First-principles data

HSE06, with the vacuum from r2SCAN gives the (0001) facet of TlGaO₂ (R32) a HSE06 ionization potential of 5.80 eV and a depth of the HSE06 conduction band minimum below the vacuum level of 2.48 eV.

HSE06, with the vacuum from r2SCAN+rVV10 gives the (110) facet of chalcopyrite CdSiAs₂ a HSE06 ionization potential of 5.30 eV and a HSE06 electron affinity of the most stable surface of 3.60 eV. Experiment gives CdSiAs2 (chalcopyrite, I-42d) an electron affinity of 3.85 eV.

HSE06, with the vacuum from r2SCAN predicts that the (0001) facet of CsLaO₂ (P3̄m1) has a HSE06 ionization potential of 2.15 eV and a depth of the HSE06 conduction band minimum below the vacuum level of -0.17 eV.

HSE06, with the vacuum from r2SCAN gives the (211) facet of AcAlO₃ (Pm3̄m) (against: InP) a HSE06 ionization potential of 7.06 eV and a depth of the HSE06 conduction band minimum below the vacuum level of 1.48 eV.

HSE06, with the vacuum from r2SCAN+rVV10 predicts that the (0001) facet of Na₃Ag₃Bi₂ (R3̄m) has a HSE06 ionization potential of 3.66 eV and a depth of the HSE06 conduction band minimum below the vacuum level of 3.19 eV.

HSE06, with the vacuum from r2SCAN+rVV10 predicts that the (110) surface of zinc-blende AlP (F-43m) (against: water) has a HSE06 ionization potential of 6.19 eV and a depth of the HSE06 conduction band minimum below the vacuum level of 3.96 eV.

HSE06, with the vacuum from r2SCAN+rVV10 gives the (102) facet of defect chalcopyrite HgGa₂Te₄ a HSE06 ionization potential of 5.71 eV and a depth of the HSE06 conduction band minimum below the vacuum level of 4.18 eV.

HSE06, with the vacuum from r2SCAN+rVV10 predicts that the (001) surface of CuAlS2 (P-4m2) (against: water) has a HSE06 ionization potential of 5.47 eV and a depth of the HSE06 conduction band minimum below the vacuum level of 2.54 eV.

HSE06, with the vacuum from r2SCAN+rVV10 predicts that the (100) facet of defect chalcopyrite HgAl₂Se₄ has a HSE06 ionization potential of 7.11 eV and a HSE06 electron affinity of the most stable surface of 4.71 eV.

HSE06, with the vacuum from r2SCAN+rVV10 gives the (010) facet of PbBiO₂Br (Cmcm) a HSE06 ionization potential of 6.99 eV and a HSE06 electron affinity of the most stable surface of 4.26 eV.

HSE06, with the vacuum from r2SCAN+rVV10 gives the (001) surface of Tl5Se2Br (I4/mcm) a HSE06 ionization potential of 3.98 eV and a HSE06 electron affinity of the most stable surface of 3.63 eV.

HSE06, with the vacuum from r2SCAN+rVV10 predicts that the (010) facet of monoclinic Cu₂GeS₃ (Cc) has a HSE06 ionization potential of 5.77 eV and a HSE06 electron affinity of the most stable surface of 4.25 eV.

HSE06, with the vacuum from r2SCAN+rVV10 gives the (010) facet of Cu₂SiSe₃ (Cc) a HSE06 ionization potential of 5.53 eV and a HSE06 electron affinity of the most stable surface of 4.08 eV.

HSE06, with the vacuum from r2SCAN predicts that the (0001) facet of ThZnPN (R3̄m) has a HSE06 ionization potential of 5.01 eV and a depth of the HSE06 conduction band minimum below the vacuum level of 3.20 eV.

HSE06, with the vacuum from r2SCAN+rVV10 predicts that the (001) surface of α-ZrNI (Pmmn) has a HSE06 ionization potential of 6.42 eV and a HSE06 electron affinity of the most stable surface of 4.23 eV.

HSE06, with the vacuum from r2SCAN+rVV10 gives the (110) facet of chalcopyrite CdGeAs₂ (I4̄2d) a HSE06 ionization potential of 5.09 eV and a HSE06 electron affinity of the most stable surface of 4.38 eV.